Calculated properties

According to PBEsol, a neutral N vacancy (5-fold site) in Ba2VN3 (Cmcm) (36-atom cell) (remark: doubtful: the moment doesn't fit the electron count, so bands are partly filled on this k-mesh) has a total spin magnetic moment of the cell of 0.613 Bohr magnetons and a maximum local spin moment of 0.075 Bohr magnetons.
At the PBEsol+SOC level, a Pd-on-Li substitution (3-fold site) in lithium oxide Li$_2$O (Pnma) (6.25% Pd-doped) shows a total spin magnetic moment of the cell of 0.993 Bohr magnetons, a maximum local spin moment of 0.626 Bohr magnetons and a largest magnitude of the atomic orbital moment μ$_L$ of 0.045 Bohr magnetons.
At the HLE16 level, a neutral Ba interstitial in CsBaIrH6 (F-43m) (72-atom cell) shows a total spin magnetic moment of the cell of 2 Bohr magnetons and a maximum local spin moment of 0.186 Bohr magnetons.
At the LDA level, a Cl-on-Se substitution (3-fold site) in gamma-Sr$_2$GeSe$_4$ (substituted fraction x = 1/16) shows a total spin magnetic moment of the cell of 0.999 Bohr magnetons and a maximum local spin moment of 0.225 Bohr magnetons.
According to PBEsol, a neutral vanadium-site vacancy in indium vanadium oxide InVO$_4$ (Pnc2) (supercell size: 24 atoms) has a total spin magnetic moment of the cell of 5 Bohr magnetons and a maximum local spin moment of 0.756 Bohr magnetons.
According to r2SCAN, a Fe-on-Co substitution (next to 9 Co and 3 Ni) in Co-Pd-Ni compound Co$_3$PdNi (R3m) (8.33% Fe-doped) (remark: doubtful: differences from other cells or methods may come from unequal k-meshes, smearings or other settings) has a total spin magnetic moment of the cell of 27.15 Bohr magnetons.
At the vdW-DF2 level, a neutral Te-on-Pb antisite in dugganite-type Pb$_3$Mn$_3$P$_2$TeO$_{14}$ (supercell size: 46 atoms) (remark: not the ground state) shows a total spin magnetic moment of the cell of 30 Bohr magnetons and a maximum local spin moment of 4.411 Bohr magnetons.
According to PBEsol, a Si-on-Ga substitution in gallium vanadium oxide GaVO$_4$ (Pnc2) (12.5% Si-doped) has a total spin magnetic moment of the cell of 1 Bohr magnetons and a maximum local spin moment of 0.137 Bohr magnetons.
According to Hartree-Fock, a Ti-on-Gd substitution in fergusonite GdTaO$_4$ (C2/c) (substituted fraction x = 1/4) has a total spin magnetic moment of the cell of 22 Bohr magnetons and a maximum local spin moment of 6.912 Bohr magnetons.
According to PBEsol, a Ru-on-Nb substitution in magnesium scandium niobium oxide Mg$_2$ScNbO$_6$ (R3) (substituted fraction x = 1/4) has a total spin magnetic moment of the cell of 3 Bohr magnetons and a maximum local spin moment of 1.644 Bohr magnetons.
At the PBEsol level, a Bi-on-S substitution (site 2 of 3) in ordered Hg$_{0.25}$Zn$_{0.75}$S (Pmn2$_1$) (substituted fraction x = 1/16) shows a total spin magnetic moment of the cell of 0.991 Bohr magnetons and a maximum local spin moment of 0.197 Bohr magnetons.
According to rMS-RPBEl, a Cd-on-In substitution (next to 4 As) in In$_3$Ga$_4$P$_3$As$_4$ (R3m) (substituted fraction x = 1/9) (remark: doubtful) has a total spin magnetic moment of the cell of 0.482 Bohr magnetons and a maximum local spin moment of 0.042 Bohr magnetons.
According to PBEsol+SOC, a neutral Sn vacancy in Mg2HfSnO6 (R3) (40-atom cell) has a total spin magnetic moment of the cell of 3.997 Bohr magnetons, a maximum local spin moment of 0.572 Bohr magnetons and a largest magnitude of the atomic orbital moment μ$_L$ of 0.006 Bohr magnetons.
According to LDA, an In-on-Mn substitution (site 2 of 3) in cesium manganese chloride CsMnCl$_3$ (R3m) (substituted fraction x = 1/6) (remark: doubtful: the moment doesn't fit the electron count, so bands are partly filled on this k-mesh) has a total spin magnetic moment of the cell of 5.778 Bohr magnetons and a maximum local spin moment of 4.306 Bohr magnetons.
According to PBEsol, a Re-on-Sr substitution in strontium tin oxide SrSnO$_3$ (Imma) (substituted fraction x = 1/8) (remark: doubtful: the moment doesn't fit the electron count, so bands are partly filled on this k-mesh) has a total spin magnetic moment of the cell of 3.961 Bohr magnetons and a maximum local spin moment of 2.076 Bohr magnetons.
At the r²SCAN0 level, a C-on-P substitution (site 2 of 2) in InGa$_2$PAs$_2$ (P3m1) (substituted fraction x = 1/8) (remark: doubtful) shows a total spin magnetic moment of the cell of 0.000 Bohr magnetons and a maximum local spin moment of 0.000 Bohr magnetons.